First-principles data

[MS1] Ge2Si (space group P-3m1), (10-10) surface, 13.7 Å film, hydrogen-capped: EA = 3.42 eV
[N12] LaAu7Zn5 (space group C2), neutral O interstitial, 26-atom cell, from the pure elements (remark: doubtful: it includes the strain energy of another functional's geometry): formation energy E_f = -1.54 eV
[DFT-PBEsol] CaNi₂ (space group No. 194), neutral Ni-on-Ca antisite defect, supercell size: 36 atoms: average DOS within approximately ±0.4 eV of the Fermi level = 1.124 states/eV per atom, spin polarization around the Fermi energy = -4.54 %, maximum local spin moment = 0.085 μ_B
[DFT-r2SCAN] Nb₂V₃Ru (space group No. 65): computed VBM–CBM gap = 0.00 eV
[TM] B2 PdAl (space group Pm-3m), Mo substituting for Pd, 1 in 16: average DOS within approximately ±0.4 eV of the Fermi level = 0.367 states/eV per atom
[PET-OMat-S (machine-learned potential)] Hf₁₀PtSb₅ (space group No. 5), neutral missing Hf atom (15-fold site), 32-atom simulation cell, with respect to the elemental phases: formation energy E_f = 1.46 eV
[PET-OMAD-S+D3(BJ) (machine-learned potential)] Ca₂MgAsSb (space group No. 36): bulk modulus = 44 GPa
[HSE06+D3(BJ)] Li₂PdBr₆ (space group No. 162), neutral missing Li atom, supercell size: 27 atoms: computed maximum bandgap in the neighbourhood of the Fermi energy = 1.570 eV, computed HOMO-LUMO energy gap ΔEHL = 0.000 eV, total magnetization of the cell = 1 μ_B, maximum local spin moment = 0.126 μ_B
[DFT-PBEsol] TiIrPt (space group P63/mmc): bulk modulus = 266 GPa
[DFT-r2SCAN] MgHg2Zn2Te5 (space group R3m): lattice constant a = 4.496 Å, lattice parameter c = 55.36 Å
[MACE-MPA-0 (machine-learned potential)] La₃MnInS₇ (space group No. 173) (remark: not the ground state): ΔEf = -1.61 eV per atom
[DFT-PBEsol] LaRhAgGa2 (space group P4/nmm), (100) surface, 6.5 Å film: average DOS within approximately ±0.2 eV of the Fermi level = 0.606 states/eV per atom